r2SCAN+rVV10 gives P4S6 (P21/m) a heat of formation of -0.2 eV per atom. Experiment gives P2S3 (phase not stated) a formation enthalpy of -19.2 kcal/mol (relative to white phosphorus).

DFT-r2SCAN gives Y3AgZn8 (R3m) an avg. Bader vol. (Y) of 16.4 Å^3, an avg. Bader vol. (Ag) of 22.0 Å^3 and an avg. Bader vol. (Zn) of 18.1 Å^3.

DFT-HSE06 predicts that C14H18Co2N2O14 (P-1) has a maximum magnitude of the atomic-sphere moment μ(Co) of 2.62 Bohr magnetons.

DFT-r2SCAN predicts that Sc6MnGa5 (Immm) has an average Bader charge of Sc of 1.38 e, an average Bader charge of Mn of -0.81 e and an average Bader charge of Ga of -1.49 e.

r2SCAN+rVV10 gives Tl8SI3Cl3 (R-3m) a calculated minimum direct band gap with spin-orbit coupling of 1.44 eV.

r2SCAN+rVV10 predicts that La4Bi2PTe (P2/m) has a per-atom electron population of the occupied La(5d) states of 2.0, a per-atom electron population of the occupied La(4f) states of 0.2, a DOS-weighted average of E − EF over occupied La 4f states of -1.86 eV, a per-atom electron population of the occupied Bi(6s) states of 1.6, a DOS-weighted average of E − EF over occupied Bi 6s states of -10.62 eV and a per-atom electron population of the occupied Bi(6p) states of 3.7.

DFT-r2SCAN predicts that WRu7 (P-6m2) has a resistivity × MFP, worst axis of 8.77 ×10⁻¹⁶ Ω m².

DFT-r2SCAN predicts that NaAlP2O7 (P21/c) has a P–O nearest-neighbor distance of 1.50 angstrom, an Al–O nearest-neighbor distance of 1.85 angstrom and a Na–O nearest-neighbor distance of 2.35 angstrom.

DFT-r2SCAN predicts that Sr2Pd6InGe (C2/m) has a heat of formation of -0.6 eV per atom.

r2SCAN+rVV10 predicts that BaAc2I8 (C2/m) has an average Bader charge of Ba of 1.50 e, an average Bader charge of Ac of 2.05 e and an average Bader charge of I of -0.70 e.

r2SCAN shifted to the HSE06 gap + SOC predicts that CsRb3Mg2Pb2 (Pm) has a calculated E_onset − Eg of 0.41 eV, a threshold energy for direct absorption of 10 per micrometer of 1.14 eV, an α_dir(589 nm) of 57 per μm and a photovoltaic efficiency limit of a 0.5 μm film from direct optical transitions of 0.1 %.

DFT-r2SCAN predicts that WMo (P4/nmm) has a W 5d PDOS at EF (states/eV/W atom) of 0.41 and a Mo 4d PDOS at EF (states/eV/Mo atom) of 0.45.